## La2Rh4AgSb3 [P-4m2]
r²SCAN results
electrons per atom (filled shells, Ag 4d): 9.8
band centre from the Fermi level (filled shells, Ag 4d): -5.00 eV
electrons per atom (filled shells, Sb 5s): 1.5
band centre from the Fermi level (filled shells, Sb 5s): -10.26 eV
electrons per atom (filled shells, Sb 5p): 3.3
band centre from the Fermi level (filled shells, Sb 5p): -3.79 eV

## CsIrPbH6 [P3m1]
r²SCAN results
electrons per atom (filled shells, Pb 6p): 1.7
band centre from the valence band top (filled shells, Pb 6p): -2.83 eV
electrons per atom (filled shells, H 1s): 1.2
band centre from the valence band top (filled shells, H 1s): -3.13 eV

## Hf2GeAs [R-3m]
r²SCAN results
electrons per atom (filled shells, Hf 5d): 3.0
band centre from the Fermi level (filled shells, Hf 5d): -3.46 eV
electrons per atom (filled shells, Ge 4s): 1.3
band centre from the Fermi level (filled shells, Ge 4s): -9.48 eV
electrons per atom (filled shells, Ge 4p): 3.1
band centre from the Fermi level (filled shells, Ge 4p): -3.15 eV

## Er3CrS6 [Pnnm]
r²SCAN results
electrons per atom (filled shells, Er 5d): 1.9
electrons per atom (filled shells, Cr 3d): 4.7
band centre from the valence band top (filled shells, Cr 3d): -2.16 eV
electrons per atom (filled shells, S 3p): 4.7
band centre from the valence band top (filled shells, S 3p): -2.77 eV

## Nb2Fe5GeB2 [P4/mbm]
r²SCAN results
electrons per atom (filled shells, Nb 4d): 4.2
band centre from the Fermi level (filled shells, Nb 4d): -3.01 eV
electrons per atom (filled shells, Fe 3d): 6.9
band centre from the Fermi level (filled shells, Fe 3d): -2.20 eV
electrons per atom (filled shells, Ge 4s): 1.4
band centre from the Fermi level (filled shells, Ge 4s): -9.91 eV

## Sc2Mg2CuAgAu2 [P-4m2]
r²SCAN results
electrons per atom (filled shells, Au 5d): 9.7
band centre from the Fermi level (filled shells, Au 5d): -5.19 eV

## CaGdCuSeS2 [Cmcm]
r²SCAN results
electrons per atom (filled shells, Gd 5d): 1.9
electrons per atom (filled shells, Gd 4f): 7.1
band centre from the valence band top (filled shells, Gd 4f): -4.81 eV
electrons per atom (filled shells, Cu 3d): 9.7
band centre from the valence band top (filled shells, Cu 3d): -1.97 eV
electrons per atom (filled shells, Se 4p): 5.0

## LaFe2SiN [Cmcm]
r²SCAN results
electrons per atom (filled shells, Si 3p): 3.2
band centre from the Fermi level (filled shells, Si 3p): -3.10 eV
electrons per atom (filled shells, N 2p): 4.1
band centre from the Fermi level (filled shells, N 2p): -3.88 eV